Simulation summary

Compound	Space group	Functional	Reuss-averaged bulk modulus at room temperature (PBEsol) [GPa]
GaPrSb₂	C222₁, No. 20	PBEsol, Reuss's bound at 300 K	62.7